Computed values

With r2SCAN meta-GGA, we obtain for orthorhombic Al2C3PaY (Pmn21, #31) a volume per atom of 14.4 Å³ per atom.
Calculations on trigonal In2Mg2Te5 (P-3m1, #164) with r2SCAN with independent particles and rev-vdW-DF2's gap yield an ε∞ (IPA) of 10.33 and a polarization anisotropy of the absorption onset of 0.06 eV.
With r2SCAN+rVV10, we obtain for hexagonal AsNaSn (P63mc, #186) a computed Kane parameter Ep for the transition across the lowest direct bandgap of 3.05 eV and a computed energy of the absorption threshold above the fundamental gap of 0.75 eV.
Calculations on monoclinic Hg2O12S3Zn2 (C2/c, #15) with r2SCAN meta-GGA yield a volume per atom of 14.9 Å³ per atom.
Calculations on L12 Pd3Ti with r2SCAN, from the optical spectrum yield a Drude plasma frequency of 2.67 eV.
Calculations on rhombohedral Hf2N2S3Sc2 (R-3m, #166) with r2SCAN meta-GGA yield a mass density of 6.66 g/cm^3, a formation energy with respect to competing phases of 61 meV per atom, an atomization energy per atom of 6.38 eV/atom and a DOS at EF of 0.20 per eV per atom.
With isotropic Eliashberg theory in r2SCAN, we obtain for tetragonal CaPdSi3 (I4mm, #107) a r2SCAN-based critical temperature within the isotropic Migdal–Eliashberg formalism of 3.6 K.
With PBE against the same structure, we obtain for tetragonal GeLi (P4/mmm, #123) (compare: structure) an energy with respect to the lower-energy polymorph reported for the trial (PBE) of 11 meV per atom.